Formula	Symmetry	Case	Theory	Remark	Result
CoAl11	P-3m1	substitutional Ni on the Co site (Ni_{Co}), 1 in 4	PBEsol+DMFT	-	max. long-lived d moment (PM state) 0.362 μ_B; largest instantaneous d-electron local moment 1.377 μ_B
TiS	P-6m2	Sc substituting for Ti, 1 in 18	DFT (PBEsol)	-	near-Fermi-level density of states (DOS, window half-width ≈ 0.4 eV) 0.432 states/eV per atom
Ca2GeS4	Fddd	-	DFT (PBEsol)	-	cell volume per atom 24.4 Å3/atom
VW3N4	Pmm2	neutral C interstitial defect (C_{i}), 32-atom cell	DFT (r2SCAN)	-	near-Fermi-level density of states (DOS, window half-width ≈ 0.4 eV) 0.422 states/eV per atom
ordered ZnLuAl0.5Ga0.5SeTe3	P1	-	DFT (PBEsol)	-	directionally averaged hole effective mass (harmonic mean) 0.776 m0; mixing enthalpy with respect to P1 ZnLuAlSeTe3 and P1 ZnLuGaSeTe3 0.005 meV per atom
layered perovskite distrontium titanate	-	substitutional Fe on the Ti site (Fe_{Ti}), 1 in 5	DFT (PBEsol)	-	unit cell dimension a 3.853 Å; c 12.47 Å; ⟨d⟩ from the doped site to its 6 NNs 1.889 Å; relative change in volume per atom -1.587 %
MnN (manganese mononitride)	I4/m	-	DFT (PBEsol)	-	near-Fermi-level density of states (DOS, window half-width ≈ 0.2 eV) 0.755 states/eV per atom
BaGdAuSe3	Cmcm	neutral vacancy on the Au sublattice (V_{Au}), 36-atom cell	DFT (PBEsol)	doubtful	net spin magnetic moment per cell 41.25 μ_B; highest spin magnetic moment among all atomic sites 6.912 μ_B
(110) La5SnTe4 surface	I4/m	14.4 Å film	mBEEF	-	near-Fermi-level density of states (DOS, window half-width ≈ 0.2 eV) 0.614 states/eV per atom
(110) KAuC2 surface	P4/mmm	14.9 Å film	rVV10	-	CBM depth below vacuum 3.31 eV
Mn2FePd3Ni6	Amm2	neutral vacancy on the Ni sublattice (V_{Ni}) (next to 2 Fe, 2 Mn, 4 Ni and 4 Pd), 24-atom cell	DFT (r2SCAN)	-	near-Fermi-level density of states (DOS, window half-width ≈ 0.4 eV) 0.587 states/eV per atom; near-E_F spin polarization -49.33 %; net spin magnetic moment per cell 31.22 μ_B; highest spin magnetic moment among all atomic sites 3.939 μ_B
(0001) Ca3InN3 surface	P63/m	5.0 Å film	DFT-LDA	-	CBM depth below vacuum 3.35 eV
(001) β-TiCu4 surface	-	12.8 Å film	DFT (PBEsol)	-	near-Fermi-level density of states (DOS, window half-width ≈ 0.2 eV) 0.587 states/eV per atom
Ga2B3N3As2	Cm	-	DFT (r2SCAN)	-	near-Fermi-level density of states (DOS, window half-width ≈ 0.4 eV) 0.143 states/eV per atom
MoPt3Ni3	P63/m	neutral vacancy on the Ni sublattice (V_{Ni}), 28-atom cell, from the pure elements	optPBE-vdW	doubtful: it includes the strain energy of another functional's geometry	formation enthalpy 1.05 eV
Mg3Y3AuAgCu	P3	neutral interstitial Ag (Ag_{i}), 27-atom cell	BEEF-vdW	-	near-Fermi-level density of states (DOS, window half-width ≈ 0.4 eV) 0.734 states/eV per atom